Task: estimate the r²SCAN result for MgLaLuO4 [Aem2, orthorhombic] (4 GPa).
Answer: longest distance from Mg to its first shell of neighbours 2.053 Å and change in volume -2.692 %

Q: What does GGA-PBEsol give for MgLa2Co2 [Cmmm, orthorhombic] (+2.4% [001] uniaxial strain)?
A: The longest distance from Mg to its first shell of neighbours is 3.011 Å and the mean transverse strain is -0.871 %.

Task: estimate the HSE06 result for Mg4Sn3S7 [Imm2, orthorhombic] (0.5 GPa).
Answer: longest distance from Mg to its first shell of neighbours 2.770 Å and change in volume -0.817 %

Task: estimate the r²SCAN result for Mg2Ni2Si3 [C2/m, monoclinic] (-2% [100] uniaxial strain).
Answer: longest distance from Mg to its first shell of neighbours 3.031 Å and mean transverse strain 0.345 %

Task: estimate the r²SCAN result for Mg2SiGeO6 [P1, triclinic] (+1.5% [001] uniaxial strain).
Answer: longest distance from Mg to its first shell of neighbours 2.330 Å and mean transverse strain -0.950 %

Task: estimate the r²SCAN result for HP-clinoenstatite MgSiO3 ((100)-plane biaxial strain: -1%).
Answer: longest distance from Mg to its first shell of neighbours 2.258 Å and strain normal to the (100) plane 0.432 %

Task: estimate the HSE06 result for PbMg2Se2Te [Immm, orthorhombic] (+1.5% [001] uniaxial strain).
Answer: longest distance from Mg to its first shell of neighbours 3.052 Å and mean transverse strain -0.367 %

Q: What does r²SCAN give for Mg2Ir2Ga3 [C2/m, monoclinic] ((001)-plane biaxial strain: -1.2%)?
A: The longest distance from Mg to its first shell of neighbours is 3.297 Å and the strain normal to the (001) plane is 1.234 %.

Q: What does r²SCAN give for Mg3MoN3 [Cmcm, orthorhombic]?
A: The longest distance from Mg to its first shell of neighbours is 2.260 Å.

Q: What does r²SCAN give for Sn2MgO3 [Pmn21, orthorhombic] ((001)-plane biaxial strain: +2%)?
A: The longest distance from Mg to its first shell of neighbours is 1.927 Å and the strain normal to the (001) plane is -1.647 %.

Task: estimate the HSE06 result for Mg2TiO4 [Imma] (at 12 GPa).
Answer: longest distance from Mg to its first shell of neighbours 2.073 Å and change in volume -6.563 %

Q: What does GGA-PBEsol give for MgCdZn2O4 [Pm, monoclinic] ((010)-plane biaxial strain: +1%)?
A: The longest distance from Mg to its first shell of neighbours is 2.008 Å and the strain normal to the (010) plane is -1.125 %.

Task: estimate the HSE06 result for MgZrF6 [P4/mmm, tetragonal] (remark: doubtful).
Answer: longest distance from Mg to its first shell of neighbours 2.153 Å

Task: estimate the HSE06 result for MgHgZn2Te4 [Amm2, orthorhombic] ((010)-plane biaxial strain: +1%).
Answer: longest distance from Mg to its first shell of neighbours 2.801 Å and strain normal to the (010) plane -0.786 %

Q: What does r²SCAN give for MgLaPtIn3 [Pmma]?
A: The longest distance from Mg to its first shell of neighbours is 2.598 Å.

Task: estimate the r²SCAN result for Ba3Sr5Mg [Imm2, orthorhombic] ((010)-plane biaxial strain: +0.75%).
Answer: longest distance from Mg to its first shell of neighbours 3.964 Å and strain normal to the (010) plane -0.717 %

Q: What does GGA-PBEsol give for MgBeMn2Te4 [Cm, monoclinic] (+3% [010] uniaxial strain)?
A: The longest distance from Mg to its first shell of neighbours is 2.795 Å and the mean transverse strain is -0.993 %.

Q: What does r²SCAN give for Mg5Zn [Amm2, orthorhombic] ((100)-plane biaxial strain: +1%)?
A: The longest distance from Mg to its first shell of neighbours is 3.319 Å and the strain normal to the (100) plane is -0.363 %.

Task: estimate the HSE06 result for MgSn3PbSe5 [Cm, monoclinic] (+0.5% [001] uniaxial strain).
Answer: longest distance from Mg to its first shell of neighbours 2.872 Å

Q: What does GGA-PBEsol give for Cu2MgCl4 [Aem2, orthorhombic]?
A: The longest distance from Mg to its first shell of neighbours is 2.374 Å.

Task: estimate the HSE06 result for Mg6Te5Se [C2/m, monoclinic] (-1.2% [010] uniaxial strain).
Answer: longest distance from Mg to its first shell of neighbours 3.049 Å and mean transverse strain 0.277 %

Q: What does r²SCAN give for MgCuAgZn6 [Cm] (-0.75% biaxial strain in the (010) plane)?
A: The longest distance from Mg to its first shell of neighbours is 2.846 Å and the strain normal to the (010) plane is 0.823 %.